Simulation summary

With rev-vdW-DF2, we obtain for HCHO* → HCO* + H* on Ru(0001) a r(C···H) of the scissile bond in the transition structure of 1.52 Å, a magnitude of the imaginary vibrational wavenumber at the saddle point, slab kept rigid of 674 cm-1, a Q_ads^TS (Bader, net) of -0.57 e and a ΔZPE‡ (forward) of -0.15 eV. Calculations on CH2CHO* → CH2CO* + H* on Mo(110) with rev-vdW-DF2 yield a r(C···H) of the scissile bond in the transition structure of 1.57 Å, a magnitude of the imaginary vibrational wavenumber at the saddle point, slab kept rigid of 947 cm-1, a Q_ads^TS (Bader, net) of -1.19 e and a ΔZPE‡ (forward) of -0.14 eV. Calculations on the reaction Rh(cod)(Cp)* → Rh(cyclo[CH2CH2CHCHCH2CHCHCH])(Cp)* + H* on Rh(111) precovered with 3.8 NH per nm² (1.57 nm² cell, cod: 1,5-cyclooctadiene) with rev-vdW-DF2 yield a r(C···H) of the scissile bond in the transition structure of 1.54 Å, a magnitude of the imaginary vibrational wavenumber at the saddle point, slab kept rigid of 864 cm-1, a Q_ads^TS (Bader, net) of 0.01 e and a ΔZPE‡ (forward) of -0.20 eV. Calculations on the reaction Ir(EtCp)(cod)* → Ir(cyclo[CCH2CH2CHCHCH2CH2CH])(EtCp)* + H* on Ir(211) (cod: 1,5-cyclooctadiene) with rev-vdW-DF2 yield a r(C···H) of the scissile bond in the transition structure of 1.40 Å, a magnitude of the imaginary vibrational wavenumber at the saddle point, slab kept rigid of 713 cm-1, a Q_ads^TS (Bader, net) of -0.20 e and a ΔZPE‡ (forward) of -0.15 eV. With rev-vdW-DF2, we obtain for the reaction Ru(tmm)* → Ru(CH2C(CH)CH2)* + H* on Al-terminated RuAl(100) precovered with 1.9 tmm per nm² (1.07 nm² cell, tmm: trimethylenemethane) (remark: the barrier may be too low, as DFT didn't follow the whole path) a r(C···H) of the scissile bond in the transition structure of 1.40 Å, a magnitude of the imaginary vibrational wavenumber at the saddle point, slab kept rigid of 690 cm-1, a Q_ads^TS (Bader, net) of -2.22 e and a ΔZPE‡ (forward) of -0.18 eV.